Calculated properties

- LaSF(001) (P4/nmm)/GeO$_2$(100) (P4$_2$/mnm) interface: r²SCAN+rVV10 work of separation 0.26 J m-2, shortest film–substrate distance 3.11 Å, interface dipole -0.17 eV
- Im-3m Cs(110) on P63mc InN(11-20): r²SCAN+rVV10 with HSE06 band edges (remark: this method failed a lab check: a barrier's change between two metals on one substrate) n-type Schottky barrier -0.97 eV, p-type Schottky barrier 1.65 eV
- P63/mmc MoSe2(0001) on P-3m1 MgAl2C2(0001): r²SCAN+rVV10 work of separation 0.73 J m-2, shortest film–substrate distance 2.68 Å, interface dipole 0.45 eV
- HfW$_2$(100) (Fd$\bar{3}$m)/ZnGa$_2$S$_4$(100) (I$\bar{4}$) interface: r²SCAN+rVV10 shortest film–substrate distance 2.47 Å, interface dipole -1.47 eV
- TaNi$_3$(010) (Pmmn)/NaMgAs(001) (P4/nmm) interface: r²SCAN+rVV10 (remark: this method failed a lab check: work of separation) work of separation 1.81 J m-2
- Mo(110)/fluorite-structured CdF$_2$(111) interface: r²SCAN+rVV10 equilibrium interface separation d$_{eq}$ 1.63 Å
- monolayer GaS on Re(0001): r²SCAN+rVV10 work of separation without relaxation 1.097 J m-2, interfacial separation d$_{int}$ 2.356 Å, work function Φ of the contact 5.089 eV, vacuum level with the sheet relative to that without it -0.797 eV
- film of CdSnAs$_2$(110) (I$\bar{4}$2d) on PbSe(110) (Fm$\bar{3}$m): r²SCAN+rVV10 with HSE06 band edges VBO (CdSnAs$_2$ − PbSe) -0.05 eV
- amorphous AlGaO3 on monolayer WS2: dielectric-dependent PBE0 (remark: a learned potential made the glass; this method failed its lab check) computed insulator bandgap E$_g$ 5.827 eV
- SrZrN$_2$(10$\bar{1}$4) (R$\bar{3}$m)/GdAlO$_3$(100) (Pnma) interface: r²SCAN+rVV10 work of separation 1.41 J m-2, shortest film–substrate distance 2.27 Å, interface dipole -1.14 eV
- Fm-3m Pt(100) on P-1 Nb2Se9(001): r²SCAN+rVV10 shortest film–substrate distance 2.37 Å, interface dipole 0.94 eV
- F-43m AlSb(100) on I-4 ZnAl2Te4(100): r²SCAN+rVV10 work of separation 1.22 J m-2, shortest film–substrate distance 2.54 Å, interface dipole -0.53 eV
- H in an interstitial site at the interface between CoSi$_2$(110) and the Si(110) substrate, 1.59×10¹⁴ per cm²: r²SCAN (remark: the contact is strongly strained; an idealized interface; this method failed its lab check) interstitial energy in the silicon interior with respect to the main interface site 1.69 eV, ΔE (interface interstitial minus main interface site) 0.00 eV, ΔE (main interface site → interstitial site in bulk CoSi$_2$) 0.87 eV
- In0.125Al0.875N/Al0.0625Ga0.9375N on ZnO(0001): HSE06 + SOC (remark: this method failed a lab check: barrier for holes) VBO (In$_{0.125}$Al$_{0.875}$N − Al$_{0.0625}$Ga$_{0.9375}$N) -0.393 eV
- Ag(110) (Fm$\bar{3}$m)/IrSb$_3$(110) (Im$\bar{3}$) interface: r²SCAN+rVV10 shortest film–substrate distance 2.63 Å
- AlN(10$\bar{1}$0) covered by Ti$_2$N: r²SCAN interface energy per unit area 1.37 J m-2
- 1L-WS$_2$/1L-MgPSe$_3$: r²SCAN+rVV10 with HSE06 band edges CBO (WS$_2$ − MgPSe$_3$) -0.242 eV
- diamond(100) covered by YZn: r²SCAN with HSE06 band edges (remark: this method failed its lab check) n-type Schottky barrier 4.71 eV, p-type Schottky barrier 0.58 eV
- Pb_Ge at the GaAs/Ge(001) heterointerface, 1.55×10¹⁴ per cm²: HSE E(impurity at interface) − E(impurity in bulk Ge) -0.21 eV, shift in band alignment of GaAs with respect to germanium 0.07 eV
- OsPt electrode on amorphous ZrO$_2$: r²SCAN (remark: a learned potential made the glass) work function Φ of the detached electrode 5.106 eV, ideal work of separation with unrelaxed surfaces 1.889 J m-2
- crystalline ZrN electrode on amorphous HfO$_2$, with 4.5 interfacial O atoms per nm²: r²SCAN with HSE06 band edges (remark: a learned potential made the glass; doubtful) p-type Schottky barrier 3.828 eV
- InAlP$_2$(001) covered by WSi$_2$: r²SCAN with HSE06 band edges (remark: this method failed a lab check: a barrier's change between two contacts on one III–V crystal; this method failed a lab check: a barrier's change between two nitrides or other such compounds on Si or Ge) n-type Schottky barrier 1.12 eV, p-type Schottky barrier 1.11 eV
- film of CaCd$_2$P$_2$(0001) (P$\bar{3}$m1) on SrSiO$_3$(10$\bar{1}$) (C2/c): r²SCAN+rVV10 with HSE06 band edges VBO (CaCd$_2$P$_2$ − SrSiO$_3$) 4.01 eV, CBO (CaCd$_2$P$_2$ − SrSiO$_3$) -0.83 eV
- Au3Cu on β-Ga2O3(100): r²SCAN interface energy per unit area 1.39 J m-2